Computed values

ordered InSe0.5S0.5 [Pmn21], sheet, 2L
functional: r²SCAN+D3(BJ)
EA: 4.44 eV

CdBiS2Cl(110) [C2/m], 11.3 Å thick film
functional: HSE06 hybrid DFT
EA: 3.67 eV

CdSnS2 [P63mc], (11-20) surface, 6.0 Å film
functional: DFT-LDA
EA: 3.61 eV

SiBiTe3, sheet
functional: LAK
EA: 3.68 eV

MgCd2HgTe4(11-20) [P3m1], 9.2 Å thick film
functional: GGA-PBEsol
EA: 3.90 eV

ceria (CeO2) [Fm-3m], (111) surface, 9.3 Å film
functional: TASK
EA: 3.92 eV
experimental value: CeO2 (Fm-3m): electron affinity 4 eV (from conduction band minimum versus vacuum)

BaVF6(11-20) [R-3m], 7.4 Å thick film
functional: r2SCAN meta-GGA
EA: 5.64 eV

ScInAlN3(010) [C2/c], 9.3 Å thick film
functional: HSE06 hybrid DFT
EA: 4.56 eV